| compound | space group | method | C 2p electron count per atom (filled states) | VBM-referenced center of mass of the occupied C 2p partial DOS [eV] | P 3p electron count per atom (filled states) | VBM-referenced center of mass of the occupied P 3p partial DOS [eV] | O 2p electron count per atom (filled states) | VBM-referenced center of mass of the occupied O 2p partial DOS [eV] |
|---|---|---|---|---|---|---|---|---|
| C₂H₇O₈P₂Yb | P-1, no. 2 | r2SCAN+rVV10 | 3.1 | -4.29 | 1.3 | -5.55 | 5.0 | -3.43 |